DFT results

According to WC, the (101) surface of LiLuF4 [I41/a] (9.2 Å film) has an electron affinity of 1.40 eV.